When SrCa5P3At3 (No. 8) is calculated with DFT-PBEsol, the ⟨ε_∞⟩ is 6.633 and the directionally averaged long-wavelength refractive index is 2.575. We ran PBEsol+DMFT on Pd5Tl (Cmmm) and found that its largest long-lived d-shell local moment in the paramagnetic state is 0.063 μ_B, its maximum instantaneous local moment of a d shell is 0.693 μ_B and its mass enhancement m*/m is 1.119. When PtPdTe3Se (No. 8) is calculated with SCAN+rVV10, the density of electronic states g(E) within roughly 0.4 eV on either side of the Fermi level is 0.414 states/eV per atom. We ran HSE06+D3(BJ) on HfSeTe (No. 156) (+3.6% uniaxial strain along [11-20], other dimensions held) and found that its calculated bandgap is 0.00 eV. We ran rigid-ion Morse (force field) on dicalcium stannate (No. 55) (-3% biaxial strain in the (001) plane) (remark: without LO-TO splitting) and found that its highest optical phonon frequency at Γ is 761 cm⁻¹. We ran MACE-MPA-0 (machine-learned potential) on Mg7S2Se2Te3 (No. 12) and found that its formation energy per atom is -1.07 eV per atom. When TaWNb2C4 (No. 156) is calculated with DFT (r2SCAN), the phonon resistivity ρ_ph perpendicular to c at T = 300 K is 50.21 μΩ·cm, the c-axis resistivity due to electron-phonon scattering at 300 K is 237.2 μΩ·cm, the EPC constant λ is 1.270 and the electron mean free path at 300 K is 1.551 nm. When NaAgAlF6 (No. 5) is calculated with DFT (r2SCAN), the formation energy per atom is -2.76 eV per atom. We ran DFT (r2SCAN) on TlAsTe2 (No. 160) (remark: doubtful) and found that its hole effective mass (harmonic mean over directions) is 0.679 m_e. When Ca2AlTaO6 (No. 225) is calculated with HSEsol, the calculated lowest direct bandgap is 5.070 eV. When NaK2I3 (No. 164) is calculated with vdW-DF2, the volume per atom is 42.4 Å³ per atom. When ordered Sn0.125Si0.375Ge0.5 (No. 160) is calculated with DFT-PBEsol (remark: without LO-TO splitting), the highest optical phonon frequency at Γ is 392 cm⁻¹. We ran r²SCAN+SOC on TiNb2C2 (No. 71) and found that its formation energy per atom is -0.75 eV per atom. When CsLiSnBr6 (P312) is calculated with hybrid DFT (HSE06), the volume per atom is 38.8 Å³ per atom. When GaAl3As3Sb (No. 156) (-1.2% biaxial strain in the (0001) plane) is calculated with DFT (r2SCAN), the volume per atom is 24.0 Å³ per atom. We ran PBEsol+DMFT on ErCoAg (No. 74) (on the lattice of ErCoZn) and found that its largest long-lived d-shell local moment in the paramagnetic state is 0.298 μ_B, its maximum instantaneous local moment of a d shell is 1.452 μ_B and its mass enhancement m*/m is 1.384. When BGa4P4Sb (No. 160) is calculated with PBEsol+D3(BJ), the density of electronic states g(E) within roughly 0.2 eV on either side of the Fermi level is 0.112 states/eV per atom. We ran DFT-PBEsol on chalcopyrite-type ZGP (+1% biaxial strain in the (110) plane, other dimensions held) (remark: doubtful) and found that its ⟨ε_∞⟩ is 12.50 and its directionally averaged long-wavelength refractive index is 3.535. Experimentally, unstrained ZnGeP2 (chalcopyrite, I-42d) has an electronic permittivity of 10.07 and a refractive index of 3.09. We ran PBEsol+DMFT on Cu2Co2PtNi (No. 123) and found that its largest long-lived d-shell local moment in the paramagnetic state is 1.483 μ_B, its maximum instantaneous local moment of a d shell is 1.824 μ_B and its mass enhancement m*/m is 4.651. When CdI2-type hafnium disulphide (+0.75% biaxial strain in the (0001) plane) is calculated with DFT (LDA), the volume per atom is 21.1 Å³ per atom. We ran PET-OMAD-S (machine-learned potential) on Sr2Ge4Sb3As (No. 8) and found that its incompressibility is 45 GPa. We ran MGGAC on HgN2 (C2/m) and found that its electron band mass is 0.12 m_e. We ran hybrid DFT (HSE06) on SrMg2Bi2 (I4/mmm) (+1% biaxial strain in the (001) plane) and found that its lowest optical-branch frequency at the BZ center (negative for an imaginary mode) is 45.38 cm⁻¹. When Pd3PtSi8 (Pm-3m) is calculated with MS-B86bl, the formation energy per atom is -0.24 eV per atom.